HSE12 run on (001) ordered Mg0.2Cd0.8O surface (I4/m), 4.6 Å thick film (remark: doubtful: it includes the strain energy of another functional's geometry) finished: specific surface energy = 0.67 J m-2
vdW-DF3-opt1 run on (100) Ti2Mo3Si3 surface (Ibam), 9.6 Å thick film (remark: doubtful: it includes the strain energy of another functional's geometry) finished: specific surface energy = 2.95 J m-2
HSEsol run on (11-20) Ti2VC surface (P63/mmc), 7.3 Å thick film (remark: doubtful: it includes the strain energy of another functional's geometry) finished: specific surface energy = 2.20 J m-2
r2SCAN+rVV10 run on (101) Ti3WIr2 surface (P4/mmm), 8.8 Å thick film finished: specific surface energy = 3.30 J m-2
r2SCAN meta-GGA run on (11-20) RhPt3 surface (R-3m), 8.2 Å thick film finished: specific surface energy = 2.22 J m-2
HSE06 hybrid DFT run on (001) Pb2CdS3 surface (Immm), 6.1 Å thick film (remark: doubtful: it includes the strain energy of another functional's geometry) finished: specific surface energy = 0.52 J m-2
PET-MAD-S 1.6 (machine-learned potential) run on (110) CaRhN surface (P4/mmm), 10.1 Å thick film finished: specific surface energy = 0.81 J m-2
DFT-LDA run on Ag2PdO2 (Immm), (010) surface, 9.0 Å film (remark: doubtful: it includes the strain energy of another functional's geometry) finished: specific surface energy = 1.07 J m-2